[PET-OMat-S (machine-learned potential)] V3Ta5 in P4/mmm, ε_biax = +2% in the (001) plane: V/N = 16.7 Å³/atom